When a two-dimensional (2D) nanosheet of Mn<sub>2</sub>SSe<sub>2</sub> (bilayer, parallel stacking, Se over Se) is calculated with r2SCAN meta-GGA, the vacuum work function is 5.65 eV.
We ran optB86b-vdW on a two-dimensional (2D) nanosheet of InSb<sub>2</sub>Se (bilayer, 180° twist, Sb on top of Se) (remark: doubtful) and found that its vacuum work function is 5.30 eV.
We ran HSE06 hybrid DFT on a sheet of SnZnS2 (two layers, turned 180°, S over a hollow) (remark: doubtful) and found that its vacuum work function is 3.15 eV.
When a two-dimensional (2D) nanosheet of SnGeTe<sub>2</sub> (2L, twist angle 0°, Sn aligned over a subsurface Te atom) is calculated with rev-vdW-DF2 (remark: doubtful), the vacuum work function is 5.14 eV.